Computed values

r²SCAN gives In on Zr's site in amorphous Cu50Zr50 (mean over sites) (remark: this method missed its lab check; a learned potential made the glass; only 1 site gave a value; sites were chosen for an easy hop of the host's atom) a difference in vacancy-mediated diffusion activation energy from Zr self-diffusion, taken as barrier difference less vacancy binding energy of 0.14 eV.

r²SCAN gives Ag_Zr substitutional defect in amorphous Ru50Zr50 (average over sites) (remark: this method missed its lab check; a learned potential made the glass; some hops end in hardly any well; only 1 site gave a value; sites were chosen for an easy hop of the host's atom) a difference in vacancy-mediated diffusion activation energy from Zr self-diffusion, taken as barrier difference less vacancy binding energy of -0.01 eV.

PBEsol on r2SCAN geometries gives Bi_Zr substitutional defect in amorphous Zr41Si11N48 (average over sites) (remark: not checked against measurements; a learned potential made the glass; some hops end in hardly any well; some hops differ from the host atom's; sites were chosen for an easy hop of the host's atom) a difference in vacancy-mediated diffusion activation energy from Zr self-diffusion, taken as barrier difference less vacancy binding energy of -0.97 eV.